Simulation summary

According to r2SCAN ΔSCF on r2SCAN+rVV10 geometries, a C atom (in C2H6N; bonded to 3 H and N; one of 2 alike) of reacted Sn(NMe2)4 (split into C6H18N3Sn (on Co and Si) and C2H6N (on Si)) on clean Si-Co-Si trilayer-terminated CoSi2(111) (adsorption density 0.91 nm⁻²) (remark: not checked against measurements; other products may be lower) has a Fermi-referenced carbon 1s binding energy plus the adsorbate-free surface's work function, minus the 1s binding energy of carbon bonded to 3 H and N in gaseous Sn(NMe2)4 of -0.37 eV, an initial-state ΔBE of C 1s (reference: C bonded to 3 H and N in Sn(NMe2)4 vapor, work function of the adsorbate-free surface added) of 1.61 eV and a final-state (screening) part of the C 1s shift (relative to C bonded to 3 H and N in gaseous Sn(NMe2)4, after adding the adsorbate-free surface's work function) of -1.98 eV. According to PBEsol ΔSCF on r2SCAN+rVV10 geometries, a C atom (in C2F3O2; bonded to 2 O and C) of the adsorbed product of the step OH* + CF3COOH → O2CCF3* + H2O on α-cristobalite SiO2(101) with 4.9 Q³ silanols/nm² (adsorption density 0.61 nm⁻²) (remark: not checked against measurements; the product may have lower forms; less sure, as electrons probably drifted into a level that the hole pulls down) has a C 1s core-electron binding energy shift (ΔCEBE) relative to C bound to 2 O and C in an isolated CF3COOH molecule of -0.85 eV. At the r2SCAN ΔSCF level, substitutional tin complexed with interstitial carbon (Sn_{Si}–C_{i}) in diamond cubic Si in No. 227 (charge 0, atom: C with 3 Si at 1.74 to 1.79 Å, part of the defect) (remark: such values missed their lab check; one k-point can split like atoms by about 0.3 eV) shows a C 1s BE shift referenced to the carbon-on-silicon defect with charge 0 of -2.54 eV, an initial-state C 1s binding-energy shift with respect to the C_Si defect with charge 0 of -2.56 eV and a C 1s XPS shift due to final-state effects (referenced to carbon substituting for silicon in the 0 charge state) of 0.02 eV. At the r2SCAN ΔSCF on r2SCAN+rVV10 geometries level, a C atom (in C4H10AlO; bonded to H, O and 2 C) of reacted AlMe2(OiPr) (split into C4H10AlO (on Al and O) and CH3 (on Al)) on clean (0001)-oriented α-Al2O3 surface (adsorption density 0.73 nm⁻²) (remark: not checked against measurements; other products may be lower) shows a C 1s XPS chemical shift vs. C bonded to H, O and 2 C in gaseous dimethylaluminium isopropoxide of 0.19 eV, an initial-state part of the C 1s shift (relative to C bonded to H, O and 2 C in gaseous AlMe2(OiPr)) of 1.02 eV and a final-state (screening) part of the C 1s shift (relative to C bonded to H, O and 2 C in gaseous AlMe2(OiPr)) of -0.83 eV.